First-principles data

[r2SCAN meta-GGA] ordered In₀.₁₂₅Al₀.₈₇₅N (Cm), Mn dopant on an In site, chemically ordered alloy: m_loc(Mn), q = 0, PAW-sphere projection = 3.58 Bohr magnetons, m_loc(Mn), q = -1, PAW-sphere projection = 4.25 Bohr magnetons
[r2SCAN meta-GGA] ordered PbZr₀.₅Ti₀.₅O₃ (R3m), interstitial Mn atom (remark: a lower state may be missing; this charge state isn't settled): m_loc(Mn), q = +7, PAW-sphere projection = 2.96 Bohr magnetons, m_loc(Mn), q = +4, PAW-sphere projection = 2.94 Bohr magnetons, m_loc(Mn), q = +3, PAW-sphere projection = 3.44 Bohr magnetons, m_loc(Mn), q = +2, PAW-sphere projection = 2.88 Bohr magnetons, m_loc(Mn), q = +1, PAW-sphere projection = 2.50 Bohr magnetons, m_loc(Mn), q = 0, PAW-sphere projection = 2.28 Bohr magnetons
[r2SCAN meta-GGA] ordered ZnSe₀.₂₅S₀.₇₅ (P4̄3m), interstitial Mn atom, chemically ordered alloy (remark: a lower state may be missing): m_loc(Mn), q = 0, PAW-sphere projection = 3.12 Bohr magnetons, m_loc(Mn), q = -1, PAW-sphere projection = 3.73 Bohr magnetons